ErAsSe (Pnma) / r2SCAN / sunlight absorbed by an opaque piece: 55 % / daylight through a 10 nm film: 36 % / width of hyperbolic range: 0.00 eV / mean interband ε2 from 800 to 2500 nm: 21
PaNiAs (P-6m2) / r2SCAN / sunlight absorbed by an opaque piece: 48 % / daylight through a 10 nm film: 20 % / width of hyperbolic range: 0.00 eV / mean interband ε2 from 800 to 2500 nm: 35
ScPdAs (P63mc) / r2SCAN / sunlight absorbed by an opaque piece: 54 % / daylight through a 10 nm film: 23 % / width of hyperbolic range: 0.00 eV / mean interband ε2 from 800 to 2500 nm: 14
Au2InGaTe4 (I-4) / r2SCAN+rVV10 / sunlight absorbed by an opaque piece: 63 % / daylight through a 10 nm film: 46 % / width of hyperbolic range: 0.00 eV / mean interband ε2 from 800 to 2500 nm: 6.3
CaHfSe3 (P63/mmc) / r2SCAN+rVV10 / sunlight absorbed by an opaque piece: 69 % / daylight through a 10 nm film: 51 % / width of hyperbolic range: 0.00 eV / mean interband ε2 from 800 to 2500 nm: 6.3
CaY2AlN (P4/mmm) / r2SCAN / sunlight absorbed by an opaque piece: 56 % / daylight through a 10 nm film: 25 % / width of hyperbolic range: 0.00 eV / mean interband ε2 from 800 to 2500 nm: 15
SnGe (P63mc) / r2SCAN / sunlight absorbed by an opaque piece: 55 % / daylight through a 10 nm film: 23 % / width of hyperbolic range: 0.00 eV / mean interband ε2 from 800 to 2500 nm: 3.8
AlIrO4 (Cmmm) / r2SCAN / sunlight absorbed by an opaque piece: 70 % / daylight through a 10 nm film: 60 % / width of hyperbolic range: 0.00 eV / mean interband ε2 from 800 to 2500 nm: 10
Ba6Sn2NF (Fm-3m) / r2SCAN+rVV10 / sunlight absorbed by an opaque piece: 62 % / daylight through a 10 nm film: 37 % / mean interband ε2 from 800 to 2500 nm: 11
Cr5Al (Cmmm) / r2SCAN / sunlight absorbed by an opaque piece: 46 % / daylight through a 10 nm film: 21 % / width of hyperbolic range: 0.00 eV / mean interband ε2 from 800 to 2500 nm: 23
Ca2NiO3Br (P4/nmm) / r2SCAN+U+rVV10 / sunlight absorbed by an opaque piece: 81 % / daylight through a 10 nm film: 86 % / width of hyperbolic range: 0.00 eV / mean interband ε2 from 800 to 2500 nm: 5.9
antiperovskite Dy3AlC / r2SCAN / sunlight absorbed by an opaque piece: 53 % / daylight through a 10 nm film: 24 % / mean interband ε2 from 800 to 2500 nm: 19
Ba2AgGe3 (Fmmm) / r2SCAN / sunlight absorbed by an opaque piece: 57 % / daylight through a 10 nm film: 31 % / width of hyperbolic range: 0.00 eV / mean interband ε2 from 800 to 2500 nm: 17
YbCdGe (P-62m) / r2SCAN / sunlight absorbed by an opaque piece: 48 % / daylight through a 10 nm film: 15 % / width of hyperbolic range: 0.00 eV / mean interband ε2 from 800 to 2500 nm: 25
La2PdPtSb2 (P3m1) / r2SCAN+rVV10 / sunlight absorbed by an opaque piece: 51 % / daylight through a 10 nm film: 31 % / width of hyperbolic range: 0.00 eV / mean interband ε2 from 800 to 2500 nm: 13